compound & symmetry & functional & formation enthalpy [eV per atom] \\
\hline
SnMoNb6 & Pm-3 & DFT (r2SCAN) & -0.13 \\